HSEsol predicts that monoclinic Na$_2$Li$_2$Sr$_2$CaSi$_2$N$_6$ in Cm has a formation energy from the elements of -0.92 eV per atom.

r2SCAN+rVV10 gives cubic Cd$_4$SiS$_4$Cl$_4$ in F-43m a V/N of 22.2 Å^3/atom.

r2SCAN+rVV10 predicts that Pr12In5As9 in P31m has a B$_0$ of 68 GPa.

DD-RSH-CAM, as a correction to r2SCAN predicts that the (001) surface of Ba2OTe in P4/nmm has an IP (DD-RSH-CAM, most stable surface) of 4.85 eV and an EA (DD-RSH-CAM) of 1.61 eV.

r2SCAN+rVV10 predicts that monoclinic WO(P$_2$O$_7$) in C2/m has a B$_0$ of 65 GPa.

r²SCAN gives the (010) surface plane of orthorhombic cesium strontium bromide (CsSrBr$_3$) in Pnma a specific surface energy of 0.20 J m⁻².

r²SCAN predicts that hexagonal potassium cadmium phosphide (KCdP) in P6$_3$/mmc has a V/N of 27.6 Å^3/atom.

r²SCAN predicts that CoNi3Pt2 in C2/m has a maximum atomic magnetic moment μ$_{max}$ of 2.07 μ_B, a spontaneous magnetization of 0.78 T, an absolute DOS spin polarization at E$_F$ of 64 % and an energy of the lowest non-ferromagnetic order relative to the ferromagnetic state of 31 meV per magnetic atom.

r²SCAN predicts that tetragonal potassium iridium oxide (K$_3$IrO$_4$) in I4/mmm (remark: the magnetic order is undecided) has a net spin moment of 0.25 μB/atom.

HSE06, as a correction to r2SCAN+rVV10 gives the rhombohedral UB$_6$O$_{12}$ (3-1-21) surface in R-3 (remark: about 1.4 eV less on a face of like energy) an ionisation potential at the HSE06 level of 9.75 eV and an EA (HSE06, most stable surface) of 5.96 eV.

HSE gives EuBO3 in P21/c a calculated bandgap of 3.20 eV.

r²SCAN gives triclinic lead bismuth vanadium oxide (PbBi$_7$V$_8$O$_{32}$) in P1 a net spin moment of 0.00 μB/atom.

HSE gives tetragonal barium yttrium fluoride (Ba$_3$Y$_2$F$_{12}$) in P4/mbm a calculated smallest direct gap of 9.40 eV and a calculated band gap with SOC of 9.39 eV.

HSE predicts that tetragonal Cs$_3$K$_8$SbTe$_4$ in I4/m has a calculated bandgap of 1.30 eV.

HSE gives tetragonal Ag$_{24}$(AsO$_4$)$_7$(PO$_4$) in P-4 a density ρ of 6.12 g cm⁻³ and an energy relative to competing phases of 15 meV per atom.

the study of a defect (r2SCAN, against HSE06's band edges) predicts that a Cd atom occupying a La lattice site (Cd$_\text{La}$) in monoclinic TlLaMgWO$_6$ in P2$_1$/m has an energy of formation of the defect with the Fermi energy at the gap centre, in the growth limit that favours it of 0.83 eV.